Simulation summary

1. B2 MgLa: MACE-MPA-0 (machine-learned potential) bulk modulus B 38 GPa
2. rutile NiF<sub>2</sub> (P4<sub>2</sub>/mnm, No. 136), (001) in-plane biaxial strain of +2.4%: LAK net magnetic moment μ 0.00 μB per atom
3. trigonal Ca<sub>3</sub>HfTi<sub>2</sub>O<sub>9</sub> (P-3m1, No. 164), using the Sr<sub>3</sub>HfTi<sub>2</sub>O<sub>9</sub> cell parameters: DFT (r2SCAN) average nearest-neighbor distance ⟨d<sub>NN</sub>⟩ 2.083 Å, mean distance between the calcium site and the 12 closest atoms 2.819 Å
4. rutile MgF2 (P42/mnm): hybrid DFT (HSE06) computed E<sub>g</sub> 9.52 eV [experimental value: band gap = 12.0 eV]
5. trigonal GeSi<sub>2</sub>C<sub>2</sub>Sn (P3m1, No. 156): PET-OMat-S (machine-learned potential) E<sub>form</sub> 0.38 eV atom⁻¹
6. trigonal AlBNP (P3m1, No. 156), under 5 GPa pressure: hybrid DFT (HSE06) computed E<sub>g</sub> 2.02 eV
7. NbWSe3Te (P3m1), +2% biaxial strain in the (0001) plane, other dimensions held: rev-vdW-DF2 electronic DOS in a window of about ±0.2 eV centered on the Fermi energy 0.521 states/eV per atom, strain-induced change in total energy 9.738 meV atom⁻¹, mean in-plane stress σ<sub>∥</sub> (positive = tensile) 3.483 GPa
8. tetragonal TiNbO<sub>4</sub> (I-4m2, No. 119), (001) in-plane biaxial strain of +2.4%: DFT (PBEsol) lattice constant a 3.995 Å, c 9.175 Å, calculated density 4.645 g/cm3, average nearest-neighbor distance ⟨d<sub>NN</sub>⟩ 1.996 Å, d<sub>min</sub>(O–first shell) 1.994 Å, longest O–X distance (X = first-shell neighbor) 2.020 Å
9. cubic LiAlCr<sub>4</sub>S<sub>8</sub> (F-43m, No. 216): DFT (PBE) net magnetic moment μ 0.86 μB per atom
10. tetragonal ZnHgI<sub>4</sub> (P-4m2, No. 115): DFT (LDA) (remark: doubtful: it includes the strain energy of another functional's geometry) E<sub>form</sub> -0.72 eV atom⁻¹
11. orthorhombic Mg<sub>3</sub>Zn<sub>2</sub>S<sub>5</sub> (Immm, No. 71), uniaxial strain ∥ [010]: -3%: HSE06@PBE computed E<sub>g</sub> 2.18 eV
12. orthorhombic Si<sub>3</sub>GeO<sub>8</sub> (Pmmm, No. 47): DFT (PBEsol) computed E<sub>g</sub> 3.89 eV